Ag2HN (R3m) | optB88-vdW | density of electronic states g(E) within roughly 0.2 eV on either side of the Fermi level 0.181 states/eV per atom | average band velocity magnitude at E_F 2.102 10⁵ m/s
HfPtSe4 (C2/m), -1.6% biaxial strain in the (100) plane | DFT (LDA) | density of electronic states g(E) within roughly 0.2 eV on either side of the Fermi level 0.207 states/eV per atom | strain energy 4.055 meV per atom | average in-plane stress (σ_xx + σ_yy)/2 (tensile > 0) -1.792 GPa
InSbTe3 (Immm), at 6 GPa | DFT (PBEsol) (remark: doubtful) | density of electronic states g(E) within roughly 0.2 eV on either side of the Fermi level 0.351 states/eV per atom
TlYCdN2 (Pmm2) | AM05 | density of electronic states g(E) within roughly 0.2 eV on either side of the Fermi level 0.042 states/eV per atom